Calculated properties

formula  theory  remark  result
R-3 CaSnF6(01-12) on Pnna BiTaO4(010)  r2SCAN+rVV10  -  work of separation W_sep 0.232 J/m^2; minimum atom–atom distance between film and substrate 2.88 Å; interfacial dipole energy 0.0932 eV
SnSe(100) (Pnma)/BeTe(110) (F-43m) junction  r2SCAN+rVV10  -  work of separation W_sep 0.250 J/m^2; minimum atom–atom distance between film and substrate 3.52 Å; interfacial dipole energy 0.117 eV
Ni3P(110) (I-4)/SrS(100) (Fm-3m) junction  r2SCAN+rVV10  this method failed a lab check: work of separation  work of separation W_sep 1.04 J/m^2
Fm-3m NdSe(100) on F-43m GaSb(110)  r2SCAN+rVV10  this method failed a lab check: work of separation  work of separation W_sep 1.12 J/m^2
Cr2O3(01-12) (R-3c)/GaN(11-20) (P6_3mc) junction  r2SCAN+rVV10  -  work of separation W_sep 2.93 J/m^2; minimum atom–atom distance between film and substrate 1.93 Å; interfacial dipole energy -0.176 eV
Fm-3m Pt(111) on P63/mmc Hf(10-11), fit 3  r2SCAN+rVV10  -  work of separation W_sep 6.01 J/m^2; minimum atom–atom distance between film and substrate 2.51 Å; work function of Pt minus that of Hf 1.84 eV
I41/a CaWO4(001) on Pbca ZnAs(100)  r2SCAN+rVV10  -  work of separation W_sep 0.480 J/m^2; minimum atom–atom distance between film and substrate 2.11 Å; interfacial dipole energy -0.401 eV
PtP2(100) (Pa-3)/FeP2(101) (Pnnm) junction  r2SCAN+rVV10  -  work of separation W_sep 3.45 J/m^2; minimum atom–atom distance between film and substrate 2.18 Å; interfacial dipole energy 0.530 eV